Q: What does HSE06 on r2SCAN geometries give for a Ga atom (bonded to 4 O; to 5 O without the defect; 2.08 Å from the defect) at an O vacancy (charge +2; the missing O was bonded to 2 Ga and 1 Zn; nearest metals Ga at 2.0 Å, Ga at 2.1 Å, Zn at 2.5 Å, Ga at 3.6 Å and Zn at 3.7 Å) in amorphous Ga-Zn oxide (Ga:Zn = 5:1) (remark: such values missed their lab check; a learned potential made the glass; the sign means little, as η is near 1)?
A: The ⁷¹Ga C_Q is -14.8 MHz.

Q: What does LAK on r2SCAN geometries give for a Ga atom (bonded to 4 O; 3.41 Å from the defect) at an O vacancy holding two H (charge +2; as one H on metal and a hydroxyl; the missing O was bonded to 2 Ga and 2 Zn; nearest metals Ga at 1.9 Å, Zn at 1.9 Å, Ga at 2.4 Å, Zn at 2.5 Å and Zn at 3.3 Å) in a-Ga-Zn-O (cation ratio Ga:Zn = 2:1) (remark: such values missed their lab check; a learned potential made the glass)?
A: The ⁷¹Ga C_Q is 14.7 MHz.

Q: What does HSE06 on r2SCAN geometries give for a Ga atom (bonded to 6 O at 1.91 to 2.29 Å) in a-In-Ga-O (cation ratio In:Ga = 1:2) (defect-free, melt-quenched sample 3) (remark: such values missed their lab check; a learned potential made the glass)?
A: The ⁷¹Ga C_Q is -8.1 MHz.